Formula  Space group  Functional  Calculated band gap [eV]
orthorhombic VNbS<sub>5</sub>  Pnma  r2SCAN  0.00